DFT results

Task: estimate the DFT (r2SCAN) result for a Ga atom (bonded to 5 O at 1.81 to 2.11 Å) in Ga-Zn-O in the amorphous phase (Ga:Zn at. ratio 5:1) (pristine, quenched model 8) (remark: such values missed their lab check; a learned potential made the glass).
Answer: NQCC C_Q for Ga-71 -20.1 MHz and EFG asymmetry parameter η 0.64

Task: estimate the DFT (r2SCAN) result for a Ga atom (with a share of the trapped electrons; neighbours O at 1.89, 1.91 and 2.01 Å; nearest metal Ga at 2.60 Å; 1.58 Å from the defect) at an O vacancy with one H 2.1 Å away (charge -1; as H on metal; the missing O was bonded to 1 In and 2 Ga; the metals nearest to the vacant site are Ga at 1.6 Å, Ga at 1.6 Å, In at 2.3 Å, Ga at 3.5 Å and Ga at 3.8 Å) in amorphous In-Ga-Zn-O (In:Ga:Zn = 2:3:1) (remark: such values missed their lab check; a learned potential made the glass; metals trap two of the electrons, and in HSE06 such forms are almost never as stable as charge +1).
Answer: NQCC C_Q for Ga-71 -22.0 MHz and EFG asymmetry parameter η 0.83

Q: What does DFT (r2SCAN) give for a Ga atom (bonded to 5 O at 1.84 to 2.00 Å) in In-Ga-O in the amorphous phase (In:Ga at. ratio 1:2) (pristine, quenched model 5) (remark: such values missed their lab check; a learned potential made the glass)?
A: The NQCC C_Q for Ga-71 is -15.8 MHz and the EFG asymmetry parameter η is 0.88.

Q: What does HSE06 on r²SCAN geometries give for a Ga atom (bonded to 4 O; to 5 O without the defect; 3.10 Å from the defect) at interstitial H (charge -1; as a hydroxyl; nearest metals Ga at 2.3 Å, Ga at 2.6 Å, In at 2.7 Å, Ga at 2.8 Å and Ga at 3.1 Å) in In-Ga-O in the amorphous phase (In:Ga at. ratio 1:5) (remark: such values missed their lab check; a learned potential made the glass; metals trap two of the electrons, and in HSE06 such forms are almost never as stable as charge +1)?
A: The NQCC C_Q for Ga-71 is 18.9 MHz.